Computed values

[RPBE] diffusion of the Co vacancy along the coincidence interface of B20 CoSi(001) with Ru(0001), 5:15 lattice match, 11.6° rotation, strains of 2.5% and -1.4% in Ru (remark: the same calculation in r2SCAN missed its lab check; an idealized interface; not relaxed in its magnetic state; the saddle's electronic state is unsure; the interface was relaxed in a higher electronic state): migration barrier in the easiest direction minus the bulk's = -0.75 eV, migration barrier in the easiest direction minus the bulk's, plus the segregation energy = -1.38 eV
[r2SCAN] diffusion of the B interstitial or interstitialcy along the Σ5 (210)[001] symmetric tilt grain boundary in diamond-cubic Si, charge state q = 0 (remark: not checked against measurements; a filled level lies in the conduction band, so the defect's own charge may not be the cell's): migration barrier in the easiest direction minus the bulk's = 0.79 eV, migration barrier in the easiest direction minus the bulk's, plus the segregation energy = -0.38 eV